Q: What does DFT-PBEsol give for AlGa₄In₂O₁₂Sc (space group P1, triclinic)?
A: The mean distance from Sc to its 6 nearest neighbours is 2.131 Å.

Task: estimate the DFT-r2SCAN result for O₄ScTa (space group C2/m, monoclinic).
Answer: mean distance from Sc to its 6 nearest neighbours 2.121 Å